When InAlO₃ (R-3, #148) is calculated with WC, the average electron effective mass is 0.27 m_0.
We ran r2SCAN meta-GGA on Ba4SbBiO (I4mm) and found that its average electron effective mass is 0.23 m_0.
When Mg2SnGe2O8 (C2/m) is calculated with DFT (PBEsol), the average electron effective mass is 0.31 m_0.
When In₂Ga₂P₃Sb (Cmm2, #35) is calculated with HSE06 hybrid DFT, the average electron effective mass is 0.09 m_0.
We ran HSE06+D3(BJ) on MgThIBr₅ (Cm, #8) and found that its average electron effective mass is 1.08 m_0.
When Sc₂InAl₃N₆ (P3m1, #156) is calculated with r2SCAN meta-GGA, the average electron effective mass is 0.57 m_0.
When CsRbH₄As₂ (Pm, #6) is calculated with BLYP, the average electron effective mass is 0.33 m_0.
We ran PBEsol+D3(BJ) on BaS₂O₆ (R3, #146) (remark: doubtful) and found that its average electron effective mass is 1.19 m_0.
When AgIn₂AlF₆ (Fm-3m, #225) is calculated with LAK, the average electron effective mass is 0.54 m_0.
When AgCu2PTe4 (I-42m) is calculated with HSE06 hybrid DFT, the average electron effective mass is 0.29 m_0.
When RbHgBiBr₃Cl₃ (P1, #1) is calculated with DFT (PBEsol), the average electron effective mass is 0.82 m_0.
When strontium indium sulfide (I422, #97) is calculated with rev-vdW-DF2, the average electron effective mass is 0.27 m_0.
When YSeCl (F-43m, #216) is calculated with PBEsol+SOC, the average electron effective mass is 0.72 m_0.
We ran r2SCAN meta-GGA on YAgTeSe (Cmm2) and found that its average electron effective mass is 0.41 m_0.
When Ba₂PtO₄ (Cmmm, #65) is calculated with DFT (PBEsol) (remark: doubtful: the gap is so narrow that the bands may be inverted), the average electron effective mass is 2.16 m_0.
We ran DFT (PBEsol) on CsRb₄ICl₄ (Imm2, #44) and found that its average electron effective mass is 0.39 m_0.
When Zn₆SeTe₅ (Pmm2, #25) is calculated with HSE06 hybrid DFT, the average electron effective mass is 0.12 m_0.
When CsRbMg2Cl6 (Fm-3m) is calculated with DFT (PBEsol), the average electron effective mass is 0.36 m_0.
We ran TASK on CsRbTeF₄Br₂ (I-4m2, #119) (remark: doubtful) and found that its average electron effective mass is 0.88 m_0.
We ran DFT (PBEsol) on PbBi₂HfO₆ (R3, #146) and found that its average electron effective mass is 0.88 m_0.
When Tl₂HSBr (P2₁/m, #11) is calculated with r2SCAN meta-GGA, the average electron effective mass is 0.33 m_0.
When MgHgSeTe (R3m, #160) is calculated with BEEF-vdW (remark: doubtful: the gap is so narrow that the bands may be inverted), the average electron effective mass is 0.04 m_0.
When MgVO₂ (C2/m, #12) is calculated with WC (remark: doubtful: the gap is so narrow that the bands may be inverted), the average electron effective mass is 1.13 m_0.
When GaAl₂As₃ (C222₁, #20) is calculated with DFT (PBEsol) (remark: doubtful), the average electron effective mass is 0.14 m_0.
We ran DFT (PBEsol) on Sc₂InYN₄ (R-3m, #166) and found that its average electron effective mass is 0.39 m_0.
We ran TM on Mg₂PH (R-3m, #166) and found that its average electron effective mass is 0.42 m_0.
We ran HLE17 on AgZnInTe₂Se (P1, #1) and found that its average electron effective mass is 0.11 m_0.
When Sc₂S₂BrI (Pmm2, #25) is calculated with r2SCAN+rVV10 (remark: doubtful), the average electron effective mass is 1.82 m_0.
When MgY2GeO6 (R-3) is calculated with BLYP, the average electron effective mass is 0.58 m_0.
When CsYSeTe (R3m, #160) is calculated with r2SCAN meta-GGA, the average electron effective mass is 0.53 m_0.
When Cd2Si2P3Sb (C2) is calculated with r2SCAN meta-GGA, the average electron effective mass is 0.23 m_0.
When SbAsO₄ (I4₁/a, #88) is calculated with BEEF-vdW, the average electron effective mass is 0.59 m_0.